Computed values

| Crystal | System | Functional | Remark | Adsorption energy (negative if bound) [eV] |
|---|---|---|---|---|
| OH on Si(100)-(2×1) with each dimer atom capped by a single H | adsorbed without dissociation, 0.85/nm² | ωB97M-V//r2SCAN+rVV10 | not checked against measurements; a bond of the surface opens | -2.54 |
| HfCl4 on α-quartz SiO2(0001) with 9.7 F per nm² | adsorbed without dissociation, 0.70/nm² | HSE06-D3//r2SCAN+rVV10 | not checked against measurements | -0.49 |